Ti4SiCN2 (space group Pmm2, No. 25) by DFT-PBEsol -> incompressibility 144 GPa